Simulation summary

* UWB$_{4}$ (uranium tungsten boride) [#65]: r2SCAN net magnetic moment 0.00 μB per atom
* Cr-Zn compound CrZn [#123]: PBE formation energy 0.12 eV per atom
* Bi$_{2}$SnTe$_{4}$ (bismuth tin telluride) [#166]: r2SCAN volume 35.0 Å³ per atom
* GdRh$_{3}$B$_{2}$ (gadolinium rhodium boride) [#191]: r2SCAN bulk modulus 218 GPa
* C$_{6}$P$_{2}$O$_{5}$ [#5]: r2SCAN+rVV10 net magnetic moment 0.00 μB per atom
* YCu$_{2}$Si$_{2}$ (yttrium copper silicide) [#139]: r2SCAN bulk modulus 125 GPa
* KMg$_{4}$P$_{3}$ (potassium magnesium phosphide) [#166]: HSE06 calculated band gap 1.93 eV
* BaAgCu2O4 [Cmmm]: r2SCAN+rVV10 volume 15.2 Å³ per atom
* CsLaCuTe3 [C2/m]: r2SCAN+rVV10 formation energy -1.16 eV per atom
* TlI [I4/m]: r2SCAN+rVV10 net magnetic moment 0.00 μB per atom
* C15 ZrMn2 [Fd-3m]: PBE density 7.73 g/cm³, energy above competing phases -76 meV/atom, cohesive energy 4.85 eV/atom, states at Fermi level 0.87 per eV per atom
* ScBe$_{2}$CN [#156]: r2SCAN+rVV10 density 3.42 g/cm³, energy above competing phases 88 meV/atom, cohesive energy 5.89 eV/atom